When ordered SnCd₀.₅Hg₀.₅S₂ in P2/m is calculated with DFT-PBEsol, the density of states within about 0.2 eV of the Fermi energy is 0.174 states/eV per atom.